Calculated properties

When Fe3Co4Pt2Ni (#99) is calculated with DFT-r2SCAN, the lattice constant a is 2.809 Å and the c-axis lattice parameter is 15.39 Å.

When the (110) surface of B2 AlY (15.1 Å thick) is calculated with SevenNet-l3i5 (machine-learned potential), the γ_surf is 0.86 J m⁻².